We ran rev-vdW-DF2 on the reaction RhO(EtCp)* → RhO* + (EtCp)* on Rh(211) (remark: the saddle has no imaginary mode on a rigid slab; the barrier may be far too high, as the path may not begin at the reactant's lowest pose) and found that its Rh-C distance in the transition state (breaking bond) is 2.92 Å, its net Bader charge on the adsorbate in the transition state is -0.71 e and its zero-point correction to the forward barrier is -0.05 eV.